We ran vdW-DF-C09 on monoclinic Ge₃Sn₃N₈ (space group Pm) and found that its E_form is -0.01 eV per atom. When an atomically thin sheet of rhombohedral BiSbTe₃ (space group R3̄m) (1-layer-thick film) is calculated with r2SCAN+D4, the E_form is -0.15 eV per atom. We ran SevenNet-0 (machine-learned potential) on TaSe2 (space group C2/m) (remark: doubtful: it includes the strain energy of another functional's geometry) and found that its E_form is -0.78 eV per atom. When hexagonal SrBaH₃NSe₆ (space group P6̄2c) is calculated with PBE+D3(BJ) (remark: doubtful: it includes the strain energy of another functional's geometry), the E_form is -0.46 eV per atom. We ran PBE on Ba2SrCaTi4O12 (space group I4/mmm) (remark: doubtful: it includes the strain energy of another functional's geometry) and found that its E_form is -3.08 eV per atom. We ran PET-OMat-S (machine-learned potential) on orthorhombic In₈CuAu (space group C222) and found that its E_form is -0.05 eV per atom. When an atomically thin sheet of monoclinic Mo₂Te₃S (space group Cm) (1-layer-thick film) is calculated with r2SCAN+rVV10, the E_form is -0.39 eV per atom. We ran PBE on tetragonal Cd₂Y₂KCsN₄ (space group I4̄2m) (remark: doubtful: it includes the strain energy of another functional's geometry) and found that its E_form is -0.33 eV per atom.